First-principles data

## amorphous InGaZnO4, In atom (neighbours O at 2.05, 2.12, 2.23 and 2.29 Å; nearest metal Zn at 3.17 Å; 3.93 Å from the defect) at an O vacancy holding one H (charge 0; as H on metal; the missing O was bonded to 3 In; nearest metals In at 2.0 Å, In at 2.2 Å, In at 2.3 Å, Zn at 3.1 Å and In at 3.1 Å)
HSE06 on r2SCAN geometries results
remark: a learned potential made the glass; the structure isn't a minimum in HSE06; it may ionize in a larger cell; this form is never the stable one in HSE06
Ns↑ − Ns↓ in the atom's PAW sphere: 0.028 electrons
p component of the local spin magnetization in the PAW sphere: 0.020 electrons
nd↑ − nd↓ in the atom's PAW sphere: 0.007 electrons

## amorphous GaZnO_x (Ga/Zn = 2/1), Zn atom (neighbours O at 2.01, 2.01, 2.01 and 2.01 Å; nearest metal Zn at 2.72 Å; 6.38 Å from the defect) at an O vacancy holding one H (charge 0; as H on metal; the missing O was bonded to 2 Ga and 1 Zn; nearest metals Ga at 1.8 Å, Ga at 1.9 Å, Zn at 3.3 Å, Ga at 3.3 Å and Ga at 3.3 Å)
LAK on r2SCAN geometries results
remark: a learned potential made the glass; the structure isn't a minimum in HSE06; it may ionize in a larger cell; this form is never the stable one in HSE06
Ns↑ − Ns↓ in the atom's PAW sphere: 0.005 electrons
p component of the local spin magnetization in the PAW sphere: 0.002 electrons
nd↑ − nd↓ in the atom's PAW sphere: 0.000 electrons

## amorphous multicomponent oxide with In, Ga and Zn cations in a mole ratio of 4:2:3, In atom (neighbours O at 2.07, 2.08, 2.08, 2.23 and 2.38 Å; nearest metal In at 2.97 Å; 6.09 Å from the defect) at an O vacancy holding one H (charge 0; as H on metal; the missing O was bonded to 2 In and 1 Zn; nearest metals Zn at 1.8 Å, In at 1.8 Å, In at 3.3 Å, Ga at 3.5 Å and In at 3.5 Å)
HSE06 on r2SCAN geometries results
remark: a learned potential made the glass; it may ionize in a larger cell; this form is never the stable one in HSE06
Ns↑ − Ns↓ in the atom's PAW sphere: 0.002 electrons
p component of the local spin magnetization in the PAW sphere: 0.000 electrons
nd↑ − nd↓ in the atom's PAW sphere: 0.001 electrons

## amorphous GaZnO_x (Ga/Zn = 1/2), Ga atom (neighbours O at 1.77, 1.78 and 1.80 Å; nearest metal Zn at 3.19 Å; 2.34 Å from the defect) at an O vacancy (charge +1; the missing O was bonded to 3 Ga and 1 Zn; nearest metals Ga at 1.7 Å, Ga at 1.9 Å, Ga at 2.3 Å, Zn at 2.4 Å and Ga at 3.1 Å)
LAK on r2SCAN geometries results
remark: a learned potential made the glass; this form is never the stable one in HSE06
Ns↑ − Ns↓ in the atom's PAW sphere: -0.002 electrons
p component of the local spin magnetization in the PAW sphere: -0.002 electrons
nd↑ − nd↓ in the atom's PAW sphere: 0.003 electrons

## amorphous multicomponent oxide with In, Ga and Zn cations in a mole ratio of 4:1:1, In atom (neighbours O at 2.04, 2.06, 2.11, 2.22 and 2.23 Å; nearest metal Ga at 3.09 Å; 3.73 Å from the defect) at an O vacancy with one H 2.9 Å away (charge 0; as H on metal; the missing O was bonded to 3 In and 1 Zn; the metals nearest to the vacant site are In at 2.1 Å, In at 2.2 Å, Zn at 2.3 Å, In at 2.3 Å and In at 3.6 Å)
HSE06 on r2SCAN geometries results
remark: a learned potential made the glass; it may ionize in a larger cell; this form is never the stable one in HSE06
Ns↑ − Ns↓ in the atom's PAW sphere: 0.009 electrons
p component of the local spin magnetization in the PAW sphere: 0.005 electrons
nd↑ − nd↓ in the atom's PAW sphere: 0.001 electrons

## amorphous Ga-Zn oxide (Ga:Zn = 1:5), Zn atom (neighbours O at 1.87 and 1.99 Å; nearest metal Zn at 2.98 Å; 3.3 Å from the defect) with the most spin in its sphere at an O vacancy holding one H (charge 0; as H on metal; the missing O was bonded to 2 Ga and 1 Zn; nearest metals Ga at 1.7 Å, Zn at 2.0 Å, Ga at 2.9 Å, Zn at 3.0 Å and Zn at 3.3 Å)
LAK on r2SCAN geometries results
remark: a learned potential made the glass; it may ionize in a larger cell; this form is never the stable one in HSE06
Ns↑ − Ns↓ in the atom's PAW sphere: 0.147 electrons
p component of the local spin magnetization in the PAW sphere: 0.065 electrons
nd↑ − nd↓ in the atom's PAW sphere: -0.005 electrons

## amorphous multicomponent oxide with In, Ga and Zn cations in a mole ratio of 10:1:1, O atom (neighbours In at 2.16 Å (which has 4 O), In at 2.31 Å (6 O), In at 2.33 Å (5 O), In at 2.59 Å (5 O), In at 2.62 Å (5 O); 2.99 Å from the defect) at an O vacancy (charge +1; the missing O was bonded to 3 In; nearest metals In at 2.2 Å, In at 2.3 Å, In at 2.8 Å, Zn at 3.6 Å and In at 3.7 Å)
LAK on r2SCAN geometries results
remark: a learned potential made the glass; it may ionize in a larger cell; this form is never the stable one in HSE06
Ns↑ − Ns↓ in the atom's PAW sphere: 0.009 electrons
p component of the local spin magnetization in the PAW sphere: 0.080 electrons

## amorphous multicomponent oxide with In, Ga and Zn cations in a mole ratio of 2:1:1, H atom (neighbours In at 1.78 Å (which has 3 O), In at 2.12 Å (5 O); nearest O at 2.61 and 2.70 Å) at an O vacancy with one H 2.3 Å away (charge 0; as H on metal; the missing O was bonded to 4 In; the metals nearest to the vacant site are In at 1.9 Å, In at 2.3 Å, In at 2.6 Å, In at 2.8 Å and In at 3.5 Å)
HSE06 on r2SCAN geometries results
remark: a learned potential made the glass; this form is never the stable one in HSE06
Ns↑ − Ns↓ in the atom's PAW sphere: 0.009 electrons

## amorphous Ga-Zn oxide (Ga:Zn = 5:1), H atom (neighbours Ga at 1.69 Å (which has 3 O), Ga at 1.78 Å (4 O), Ga at 2.10 Å (3 O); nearest O at 2.46 and 2.48 Å) at an O vacancy holding one H (charge 0; as H on metal; the missing O was bonded to 3 Ga; nearest metals Ga at 1.6 Å, Ga at 1.7 Å, Ga at 2.3 Å, Ga at 3.3 Å and Ga at 3.4 Å)
HSE06 on r2SCAN geometries results
remark: a learned potential made the glass; this form is never the stable one in HSE06
Ns↑ − Ns↓ in the atom's PAW sphere: 0.067 electrons

## amorphous multicomponent oxide with In, Ga and Zn cations in a mole ratio of 3:2:1, O atom (neighbours Zn at 1.96 Å (which has 3 O), In at 2.12 Å (5 O), In at 2.25 Å (5 O), In at 2.26 Å (6 O); 2.36 Å from the defect) at an O vacancy holding one H (charge 0; as H on metal; the missing O was bonded to 1 In, 1 Ga and 2 Zn; nearest metals Zn at 1.9 Å, Ga at 1.9 Å, Zn at 2.4 Å, In at 2.4 Å and Ga at 2.6 Å)
HSE06 on r2SCAN geometries results
remark: a learned potential made the glass; this form is never the stable one in HSE06
Ns↑ − Ns↓ in the atom's PAW sphere: 0.004 electrons
p component of the local spin magnetization in the PAW sphere: 0.050 electrons

## amorphous multicomponent oxide with In, Ga and Zn cations in a mole ratio of 1:1:2, In atom (neighbours O at 2.09, 2.12, 2.14, 2.16 and 2.37 Å; nearest metal Ga at 3.08 Å; 4.77 Å from the defect) at an O vacancy with one H 4.7 Å away (charge 0; as H on metal; the missing O was bonded to 1 In and 2 Zn; the metals nearest to the vacant site are In at 1.6 Å, Zn at 2.2 Å, Zn at 2.4 Å, Zn at 3.1 Å and Ga at 3.4 Å)
LAK on r2SCAN geometries results
remark: a learned potential made the glass; it may ionize in a larger cell; this form is never the stable one in HSE06
Ns↑ − Ns↓ in the atom's PAW sphere: 0.009 electrons
p component of the local spin magnetization in the PAW sphere: 0.004 electrons
nd↑ − nd↓ in the atom's PAW sphere: 0.001 electrons

## non-crystalline Ga2O3, O atom (neighbours Ga at 1.86 Å (which has 4 O), Ga at 1.95 Å (5 O), Ga at 2.15 Å (5 O); 2.62 Å from the defect) at an O vacancy with one H 3.0 Å away (charge 0; as H on metal; the missing O was bonded to 3 Ga; the metals nearest to the vacant site are Ga at 1.2 Å, Ga at 1.8 Å, Ga at 2.5 Å, Ga at 3.1 Å and Ga at 3.2 Å)
r²SCAN results
remark: a learned potential made the glass; this form is never the stable one in HSE06
Ns↑ − Ns↓ in the atom's PAW sphere: 0.006 electrons
p component of the local spin magnetization in the PAW sphere: 0.073 electrons

## amorphous multicomponent oxide with In, Ga and Zn cations in a mole ratio of 1:4:1, In atom (neighbours O at 2.07, 2.09, 2.16, 2.20 and 2.38 Å; nearest metal Ga at 3.03 Å; 4.32 Å from the defect) at an O vacancy holding one H (charge 0; as H on metal; the missing O was bonded to 1 In and 2 Ga; nearest metals Ga at 1.7 Å, Ga at 2.1 Å, In at 3.0 Å, Ga at 3.2 Å and Ga at 3.3 Å)
LAK on r2SCAN geometries results
remark: a learned potential made the glass; it may ionize in a larger cell; this form is never the stable one in HSE06
Ns↑ − Ns↓ in the atom's PAW sphere: 0.003 electrons
p component of the local spin magnetization in the PAW sphere: -0.002 electrons
nd↑ − nd↓ in the atom's PAW sphere: 0.001 electrons

## amorphous In-Ga oxide (In:Ga = 1:5), Ga atom (neighbours O at 1.78, 1.83, 1.87 and 1.88 Å; nearest metal Ga at 2.98 Å; 7.32 Å from the defect) at an O vacancy holding one H (charge 0; as H on metal; the missing O was bonded to 3 Ga; nearest metals Ga at 1.9 Å, Ga at 1.9 Å, Ga at 2.5 Å, Ga at 3.3 Å and Ga at 3.5 Å)
HSE06 on r2SCAN geometries results
remark: a learned potential made the glass; this form is never the stable one in HSE06
Ns↑ − Ns↓ in the atom's PAW sphere: 0.003 electrons
p component of the local spin magnetization in the PAW sphere: 0.004 electrons
nd↑ − nd↓ in the atom's PAW sphere: 0.001 electrons

## amorphous multicomponent oxide with In, Ga and Zn cations in a mole ratio of 2:3:1, In atom (neighbours O at 2.10, 2.10, 2.13, 2.21 and 2.33 Å; nearest metal In at 2.99 Å; 1.94 Å from the defect) at an O vacancy with one H 3.0 Å away (charge 0; as H on metal; the missing O was bonded to 2 In, 1 Ga and 1 Zn; the metals nearest to the vacant site are In at 1.9 Å, In at 2.0 Å, In at 2.6 Å, In at 2.9 Å and In at 3.4 Å)
r²SCAN results
remark: a learned potential made the glass; the structure isn't a minimum in HSE06; this form is never the stable one in HSE06
Ns↑ − Ns↓ in the atom's PAW sphere: 0.032 electrons
p component of the local spin magnetization in the PAW sphere: 0.039 electrons
nd↑ − nd↓ in the atom's PAW sphere: 0.011 electrons

## amorphous multicomponent oxide with In, Ga and Zn cations in a mole ratio of 3:1:1, In atom (neighbours O at 2.09, 2.09, 2.16 and 2.24 Å; H at 2.23 Å; nearest metal Ga at 2.83 Å; 2.1 Å from the defect) at an O vacancy with one H 3.0 Å away (charge 0; as H on metal; the missing O was bonded to 2 In, 1 Ga and 1 Zn; the metals nearest to the vacant site are In at 2.0 Å, In at 2.1 Å, In at 2.5 Å, Zn at 2.6 Å and Ga at 3.2 Å)
r²SCAN results
remark: a learned potential made the glass; this form is never the stable one in HSE06
Ns↑ − Ns↓ in the atom's PAW sphere: 0.044 electrons
p component of the local spin magnetization in the PAW sphere: 0.036 electrons
nd↑ − nd↓ in the atom's PAW sphere: 0.009 electrons

## amorphous InGaO_x (In/Ga = 1/2), O atom (neighbours Ga at 1.85 Å (which has 4 O), Ga at 1.97 Å (4 O), Ga at 2.35 Å (5 O), In at 2.42 Å (6 O); 2.65 Å from the defect) at an O vacancy (charge +1; the missing O was bonded to 1 In and 2 Ga; nearest metals Ga at 2.0 Å, In at 2.0 Å, Ga at 2.5 Å, Ga at 3.0 Å and Ga at 3.4 Å)
HSE06 on r2SCAN geometries results
remark: a learned potential made the glass; this form is never the stable one in HSE06
Ns↑ − Ns↓ in the atom's PAW sphere: 0.005 electrons
p component of the local spin magnetization in the PAW sphere: 0.039 electrons

## amorphous InZnO_x (In/Zn = 1/2), In atom (neighbours O at 2.04, 2.09, 2.14, 2.23 and 2.26 Å; nearest metal Zn at 3.03 Å; 3.67 Å from the defect) at an O vacancy with one H 2.4 Å away (charge 0; as H on metal; the missing O was bonded to 2 In and 1 Zn; the metals nearest to the vacant site are In at 1.8 Å, Zn at 1.8 Å, In at 2.4 Å, In at 3.1 Å and Zn at 3.7 Å)
LAK on r2SCAN geometries results
remark: a learned potential made the glass; this form is never the stable one in HSE06
Ns↑ − Ns↓ in the atom's PAW sphere: 0.001 electrons
p component of the local spin magnetization in the PAW sphere: 0.001 electrons
nd↑ − nd↓ in the atom's PAW sphere: 0.000 electrons

## amorphous InZnO_x (In/Zn = 1/1), H atom (neighbours In at 1.83 Å (which has 4 O), In at 2.13 Å (5 O); nearest O at 2.83 and 2.86 Å) at an O vacancy holding one H (charge 0; as H on metal; the missing O was bonded to 3 In; nearest metals In at 2.0 Å, In at 2.3 Å, Zn at 2.8 Å, In at 2.8 Å and Zn at 3.2 Å)
LAK on r2SCAN geometries results
remark: a learned potential made the glass; it may ionize in a larger cell; this form is never the stable one in HSE06
Ns↑ − Ns↓ in the atom's PAW sphere: 0.008 electrons

## amorphous In-Zn oxide (In:Zn = 1:5), O atom (neighbours Zn at 1.95 Å (which has 4 O), Zn at 1.96 Å (5 O), Zn at 1.99 Å (4 O), In at 2.15 Å (4 O); 3.33 Å from the defect) at an O vacancy holding one H (charge 0; as H on metal; the missing O was bonded to 2 In and 1 Zn; nearest metals Zn at 2.0 Å, In at 2.1 Å, In at 2.6 Å, Zn at 2.8 Å and Zn at 3.0 Å)
r²SCAN results
remark: a learned potential made the glass; it may ionize in a larger cell; this form is never the stable one in HSE06
Ns↑ − Ns↓ in the atom's PAW sphere: 0.003 electrons
p component of the local spin magnetization in the PAW sphere: 0.035 electrons

## amorphous In-Zn oxide (In:Zn = 5:1), In atom (neighbours O at 2.13, 2.16, 2.21, 2.22, 2.25 and 2.29 Å; nearest metal Zn at 3.09 Å; 4.9 Å from the defect) at an O vacancy with one H 2.3 Å away (charge 0; as H on metal; the missing O was bonded to 3 In; the metals nearest to the vacant site are In at 1.9 Å, In at 2.1 Å, In at 2.2 Å, In at 2.9 Å and In at 3.3 Å)
HSE06 on r2SCAN geometries results
remark: a learned potential made the glass; it may ionize in a larger cell; this form is never the stable one in HSE06
Ns↑ − Ns↓ in the atom's PAW sphere: 0.003 electrons
p component of the local spin magnetization in the PAW sphere: 0.002 electrons
nd↑ − nd↓ in the atom's PAW sphere: 0.001 electrons

## non-crystalline In2O3, In atom (neighbours O at 2.04, 2.10, 2.10 and 2.32 Å; nearest metal In at 3.16 Å; 1.62 Å from the defect) at an O vacancy with one H 3.3 Å away (charge 0; as H on metal; the missing O was bonded to 3 In; the metals nearest to the vacant site are In at 1.6 Å, In at 2.1 Å, In at 2.4 Å, In at 3.1 Å and In at 3.8 Å)
LAK on r2SCAN geometries results
remark: a learned potential made the glass; this form is never the stable one in HSE06
Ns↑ − Ns↓ in the atom's PAW sphere: 0.044 electrons
p component of the local spin magnetization in the PAW sphere: 0.045 electrons
nd↑ − nd↓ in the atom's PAW sphere: 0.010 electrons

## amorphous In-Zn oxide (In:Zn = 2:1), In atom (neighbours O at 2.09, 2.13 and 2.15 Å; H at 2.02 Å; nearest metal Zn at 2.96 Å; 1.73 Å from the defect) with the most spin in its sphere at an O vacancy with one H 2.7 Å away (charge 0; as H on metal; the missing O was bonded to 3 In; the metals nearest to the vacant site are In at 1.7 Å, Zn at 2.4 Å, In at 2.5 Å, Zn at 2.5 Å and Zn at 3.2 Å)
r²SCAN results
remark: a learned potential made the glass; the structure isn't a minimum in HSE06; it may ionize in a larger cell; this form is never the stable one in HSE06
Ns↑ − Ns↓ in the atom's PAW sphere: 0.106 electrons
p component of the local spin magnetization in the PAW sphere: 0.102 electrons
nd↑ − nd↓ in the atom's PAW sphere: 0.004 electrons

## amorphous multicomponent oxide with In, Ga and Zn cations in a mole ratio of 1:2:1, Zn atom (neighbours O at 1.87, 1.93 and 1.93 Å; nearest metal Ga at 3.13 Å; 2.02 Å from the defect) at an O vacancy with two H 2.4 and 2.7 Å away (charge +1; as H2; the missing O was bonded to 1 In, 1 Ga and 1 Zn; the metals nearest to the vacant site are Ga at 2.0 Å, Zn at 2.0 Å, In at 2.9 Å, Ga at 3.1 Å and Ga at 3.2 Å)
LAK on r2SCAN geometries results
remark: a learned potential made the glass; this form is never the stable one in HSE06
Ns↑ − Ns↓ in the atom's PAW sphere: 0.016 electrons
p component of the local spin magnetization in the PAW sphere: 0.026 electrons
nd↑ − nd↓ in the atom's PAW sphere: 0.014 electrons

## amorphous multicomponent oxide with In, Ga and Zn cations in a mole ratio of 1:3:2, In atom (neighbours O at 2.04, 2.15, 2.18, 2.20, 2.24 and 2.36 Å; nearest metal Ga at 2.92 Å; 3.67 Å from the defect) at an O vacancy (charge +1; the missing O was bonded to 3 Ga; nearest metals Ga at 2.1 Å, Ga at 2.5 Å, Ga at 2.6 Å, Zn at 2.7 Å and Ga at 3.5 Å)
LAK on r2SCAN geometries results
remark: a learned potential made the glass; this form is never the stable one in HSE06
Ns↑ − Ns↓ in the atom's PAW sphere: 0.002 electrons
p component of the local spin magnetization in the PAW sphere: 0.002 electrons
nd↑ − nd↓ in the atom's PAW sphere: 0.001 electrons

## amorphous InGaO_x (In/Ga = 2/1), O atom (neighbours Ga at 1.89 Å (which has 5 O), In at 2.18 Å (6 O), In at 2.24 Å (5 O), In at 2.26 Å (6 O); 3.58 Å from the defect) at an O vacancy holding one H (charge 0; as H on metal; the missing O was bonded to 2 In and 2 Ga; nearest metals In at 1.8 Å, Ga at 2.1 Å, In at 2.5 Å, Ga at 2.9 Å and In at 3.0 Å)
r²SCAN results
remark: a learned potential made the glass; it may ionize in a larger cell; this form is never the stable one in HSE06
Ns↑ − Ns↓ in the atom's PAW sphere: 0.005 electrons
p component of the local spin magnetization in the PAW sphere: 0.047 electrons

## amorphous In-Ga oxide (In:Ga = 3:1), In atom (neighbours O at 2.17, 2.24, 2.24, 2.24 and 2.31 Å; nearest metal Ga at 2.96 Å; 1.95 Å from the defect) with the most spin in its sphere at an O vacancy with one H 3.2 Å away (charge 0; as H on metal; the missing O was bonded to 4 In; the metals nearest to the vacant site are In at 1.9 Å, In at 2.0 Å, In at 2.4 Å, In at 3.8 Å and In at 3.8 Å)
r²SCAN results
remark: a learned potential made the glass; it may ionize in a larger cell; this form is never the stable one in HSE06
Ns↑ − Ns↓ in the atom's PAW sphere: 0.125 electrons
p component of the local spin magnetization in the PAW sphere: 0.057 electrons
nd↑ − nd↓ in the atom's PAW sphere: 0.005 electrons